DFT results

formula	symmetry	theory	remark	result
Rb₂Sc(IO₃)₆	No. 148	r2SCAN meta-GGA	-	mean Bader charge (Rb) 0.90 e; mean Bader charge (Sc) 2.18 e; mean Bader charge (I) 2.73 e; mean Bader charge (O) -1.13 e
La₆SbS₅	No. 12	r²SCAN+rVV10	-	permittivity at 633 nm (ε1) 0.24; permittivity at 633 nm (ε2) 1.9
La₁₂Sn₅S₂₈	No. 1	r²SCAN with spin–orbit coupling	-	valence spin splitting 0.00 meV; valence spin splitting coefficient α 0.07 eV Å; conduction spin splitting 0.00 meV
BaY₂F₈ (BYF)	No. 123	HSE06 hybrid DFT	-	computed band gap 8.44 eV
CePaS₄	No. 141	r2SCAN meta-GGA	-	hole mass (in the ab plane) 13 m_e; hole mass (along c) 42 m_e
CeTe2Br2	C2/m	r²SCAN+rVV10	-	electrons per atom (filled shells, Ce 5d) 2.0; electrons per atom (filled shells, Ce 4f) 1.1; band centre from the valence band top (filled shells, Ce 4f) -0.70 eV; electrons per atom (filled shells, Te 5s) 1.8; band centre from the valence band top (filled shells, Te 5s) -10.72 eV; electrons per atom (filled shells, Te 5p) 4.1
Eu₂TiSbO₇	No. 46	r2SCAN meta-GGA	-	mean Bader charge (Eu) 1.88 e; mean Bader charge (Ti) 2.37 e; mean Bader charge (Sb) 3.08 e; mean Bader charge (O) -1.31 e
Ba₄AgTlI₂	No. 10	r²SCAN+rVV10	-	computed band gap with spin-orbit coupling 0.00 eV
Cu4Si	Imma	r2SCAN meta-GGA	-	colour CIELAB (L*) 81; colour CIELAB (a*) 1; colour CIELAB (b*) 10; colour CIELAB (C*) 10
Zr₂NiPdCu₂Ga₂	No. 115	r2SCAN meta-GGA	-	computed band gap 0.00 eV
LaY₂SnC	No. 123	r2SCAN meta-GGA	-	nearest neighbours (Y–C) 2.47 Å; nearest neighbours (La–C) 2.59 Å; nearest neighbours (La–Sn) 3.49 Å
C11H10Cl2CuIN2S2	P-1	HSE06 hybrid DFT	-	computed band gap 2.86 eV
Pd₄GaAs	No. 62	r2SCAN meta-GGA	-	plasma frequency 3.50 eV; rms Fermi velocity 5.94 ×10⁵ m/s; resistivity times mean free path 25.2 ×10⁻¹⁶ Ω m²; lowest plasma frequency 3.21 eV; highest plasma frequency 3.80 eV; resistivity times mean free path along best axis 21.4 ×10⁻¹⁶ Ω m²
ZrCr₃	No. 166	r2SCAN meta-GGA	metallic, and in good metals electrons carry most of the heat	bulk over shear modulus 1.49; longitudinal sound speed 5.04 km/s; transverse sound speed 3.00 km/s; mean sound speed 3.32 km/s; Debye temperature 390 K; minimum lattice thermal conductivity 0.95 W/(m K)
Fr2LiVS4	Fddd	r²SCAN+rVV10	-	field gradient Vzz (Fr) 5.02 ×10²¹ V/m²; field gradient's asymmetry (Fr) 0.61; field gradient Vzz (Li) -0.055 ×10²¹ V/m²; field gradient's asymmetry (Li) 0.34; quadrupole coupling size (Li) 0.053 MHz; highest NQR line (Li) 0.027 MHz
Y₂Sc₃Ni₂	No. 12	r2SCAN meta-GGA	-	volume 22.2 Å³/atom